Computed values

Crystal & Case & Method & Remark & Result \\
\hline
gaseous AlH2(CF3) & name: dihydrido(trifluoromethyl)aluminium & ωB97X-D3(BJ) & - & ZPE 0.729 eV; lowest harmonic vibrational wavenumber 87 1/cm; maximum harmonic wavenumber ν̃_max 2006 1/cm \\
amorphous In-Zn oxide (In:Zn = 1:1) & O atom (bonded to 2 In and 2 Zn; 3.22 Å from the defect) at an O vacancy (charge 0; the missing O was bonded to 1 In and 3 Zn; nearest metals Zn at 1.5 Å, Zn at 1.7 Å, Zn at 1.7 Å, Zn at 2.7 Å and In at 3.0 Å) & r2SCAN & not checked against measurements; a learned potential made the glass; it may ionize in a larger cell; includes a lasting rearrangement of the glass; with the core hole its sign may differ & initial-state O 1s core-level binding energy shift relative to the O average in the defect-free film 0.19 eV; change in the atom's initial-state O 1s binding energy on introducing the defect 0.03 eV \\